Calculated properties

We ran HSE06 ΔSCF on r2SCAN+rVV10 geometries on a Xe atom (in FXe; bonded to F, and to C of the surface) of reacted XeF2 (split into CH3FXe (with CH3 from the slab, with no bond to the surface) and F (on Si)) on α-cristobalite SiO$_{2}$(101) with a surface Si–CH$_{3}$ density of 4.9 nm⁻² (coverage 0.61 per nm²) (remark: its lab check passed, but had no case like this; other products may be lower) and found that its Xe 3d5/2 BE (vs. E$_{vac}$ of the adsorbate-free surface, one-point calibration to experiment) is 676.87 eV.

When gaseous PdCl2⁻ (doublet, anion of: palladium dichloride) is calculated with ωB97X-D3(BJ), the harmonic wave number ν̃ of vibration 1 of 4 in order of increasing energy is 97 cm⁻¹, the harmonic wave number ν̃ of vibration 2 of 4 in order of increasing energy is 98 cm⁻¹, the harmonic wave number ν̃ of vibration 3 of 4 in order of increasing energy is 271 cm⁻¹ and the harmonic wave number ν̃ of vibration 4 of 4 in order of increasing energy is 321 cm⁻¹.

We ran r2SCAN on HfO$_{2}$ with the monoclinic P21/c crystal structure (clamped to the polar phase's (111) plane at +2% biaxial strain, in its own lowest orientation) (remark: not checked against measurements) and found that its shortest pseudocubic lattice parameter is 4.946 Å, its second-longest pseudocubic lattice parameter is 5.114 Å and its length of the longest pseudocubic cell edge is 5.310 Å.

We ran HSE06 on r2SCAN+rVV10 geometries on zinc- and tantalum-codoped wurtzite GaN, with 8.33% and 4.17% of cation sites occupied, respectively (stress-free, one quasi-random Ga42Zn4Ta2N48 cell, uniform polarization reversal through the layered hexagonal structure) and found that its computed band gap (at the transition state) is 2.60 eV.